Simulation summary

At the TASK on r²SCAN geometries level, cubic In$_{2}$O$_{3}$ (Ia-3) doped with 1.9×10²¹ cm⁻³ Sb (6.25% of the In sites) (neutral dopant in a periodic supercell, site coordinated by 6 O, undoped r2SCAN lattice parameters, without SOC) (remark: not checked against measurements) shows a theoretical host bandgap before doping of 2.665 eV and a theoretical E$_{LUMO}$ − E$_{HOMO}$ of the doped cell over the sampled k-points of 1.268 eV.
At the TASK on r²SCAN geometries level, In-site-doped In$_{2}$O$_{3}$ (Ia-3) with [Ge]/([Ge] + [In]) = 3.12% (9.5×10²⁰ cm⁻³) (uncharged dopants in a regular array, each next to 6 oxygen atoms, r2SCAN lattice as before doping, point symmetry -3 at the dopant, SOC ignored) (remark: not checked against measurements) shows a theoretical host bandgap before doping of 2.672 eV.
According to TASK on r²SCAN geometries, tellurium-doped 4H-SiC (P6_3mc) containing 3.0×10²¹ cm⁻³ of substitutional Te_C (6.25% of that sublattice) (periodically repeated neutral dopants, h site coordinated by 4 Si, r2SCAN lattice constants of the pristine host, site symmetry 3m, no SOC) (remark: not checked against measurements) has a theoretical host bandgap before doping of 2.955 eV.
At the HSE06 on r²SCAN geometries level, 3C-SiC (F-43m) with Ga on 3.12% of the C sites (1.5×10²¹ cm⁻³) (periodic array of neutral dopants, at the undoped r2SCAN lattice, no spin-orbit coupling) (remark: not checked against measurements) shows a theoretical host bandgap before doping of 2.223 eV.
According to r²SCAN, Ge (Fd-3m) with Te on 3.12% of the Ge sites (1.4×10²¹ cm⁻³) (periodic array of neutral dopants, at the undoped r2SCAN lattice, no spin-orbit coupling, conduction band edge taken at L) (remark: not checked against measurements; the band edge that is followed isn't the host's outermost in this method) has a theoretical host bandgap before doping of 0.448 eV.
According to TASK on r²SCAN geometries, diamond-structure Ge (Fd-3m) in which Ga replaces 0.781% of the atoms (N_Ga = 3.4×10²⁰ cm⁻³) (periodic dopants in the neutral charge state, undoped r2SCAN lattice vectors, spin-orbit effects omitted, bottom of the conduction band taken at L) (remark: not checked against measurements; the band edge that is followed isn't the host's outermost in this method) has a theoretical host bandgap before doping of 0.786 eV.
At the HSE06 on r²SCAN geometries level, F-43m 3C-SiC with B impurities filling 3.7% of the C sites (N_B = 1.8×10²¹ cm⁻³) (periodic charge-neutral doping, pristine r2SCAN lattice constants, SOC not included) (remark: not checked against measurements) shows a theoretical host bandgap before doping of 2.224 eV.
According to r²SCAN, antimony-doped 4H-SiC (P6_3mc) containing 1.3×10²¹ cm⁻³ of substitutional Sb_Si (2.78% of that sublattice) (charge-neutral periodic doping, quasicubic site bonded to 4 carbon atoms, cell fixed to the undoped r2SCAN lattice, dopant site symmetry 3m, no spin-orbit interaction) (remark: not checked against measurements) has a theoretical host bandgap before doping of 2.605 eV.
At the LAK on r²SCAN geometries level, SiGe (F-43m) at a substitutional Ga doping level of 8.7×10²⁰ cm⁻³ (Ge-site dopant fraction x = 3.7%) (ordered alloy supercell, periodic charge-neutral doping, pristine r2SCAN lattice constants, SOC not included) (remark: not checked against measurements) shows a theoretical host bandgap before doping of 1.111 eV.
According to TASK on r²SCAN geometries, monoclinic β-Ga$_{2}$O$_{3}$ (C2/m) with 2.5% of the Ga atoms replaced by Ce (9.5×10²⁰ cm⁻³) (neutral dopant in a periodic supercell, site coordinated by 6 O, undoped r2SCAN lattice parameters, without SOC) (remark: not checked against measurements) has a theoretical host bandgap before doping of 4.059 eV.
According to HSE06 on r²SCAN geometries, 3C-SiC (F-43m) with In on 3.12% of the Si sites (1.5×10²¹ cm⁻³) (periodic array of neutral dopants, at the undoped r2SCAN lattice, no spin-orbit coupling) (remark: not checked against measurements) has a theoretical host bandgap before doping of 2.223 eV.
According to r²SCAN, Ge (Fd-3m) with Sb on 1.56% of the Ge sites (6.8×10²⁰ cm⁻³) (periodic array of neutral dopants, at the undoped r2SCAN lattice, no spin-orbit coupling, conduction band edge taken at L) (remark: not checked against measurements; the band edge that is followed isn't the host's outermost in this method) has a theoretical host bandgap before doping of 0.448 eV.
At the TASK on r²SCAN geometries level, GaAs (F-43m) at a substitutional Be doping level of 8.1×10²⁰ cm⁻³ (Ga-site dopant fraction x = 3.7%) (periodic charge-neutral doping, pristine r2SCAN lattice constants, SOC not included) (remark: not checked against measurements) shows a theoretical host bandgap before doping of 1.543 eV.
At the TASK on r²SCAN geometries level, In2O3 (Ia-3) with Ta on 3.12% of the In sites (9.5×10²⁰ cm⁻³) (periodic array of neutral dopants, site beside 6 O, at the undoped r2SCAN lattice, site symmetry 2, no spin-orbit coupling) (remark: not checked against measurements) shows a theoretical host bandgap before doping of 2.672 eV.
At the r²SCAN level, Zn-site-doped ZnO (P63mc, [Sc]/([Sc]+[Zn]) = 2.78%, N_Sc = 1.2×10²¹ cm⁻³) (periodic charge-neutral doping, pristine r2SCAN lattice constants, SOC not included) (remark: not checked against measurements) shows a theoretical host bandgap before doping of 1.232 eV.
At the TASK on r²SCAN geometries level, crystalline InGaZnO$_{4}$ (R3m) containing 7.7×10²⁰ cm⁻³ of substitutional Be on 6.25% of the Zn positions (Ga/Zn layer-ordered crystal, periodic neutral dopants, pristine r2SCAN cell, no SOC) (remark: not checked against measurements) shows a theoretical host bandgap before doping of 2.672 eV and a theoretical E$_{LUMO}$ − E$_{HOMO}$ of the doped cell over the sampled k-points of 2.707 eV.